Calculated properties

* NbSe6Sr2Ti (space group P-3m1), fixed Ba2TiNbSe6 cell: GGA-PBEsol average nearest-neighbor distance ⟨dNN⟩ 2.757 Å, mean Sr-site bond distance (CN = 12) 3.513 Å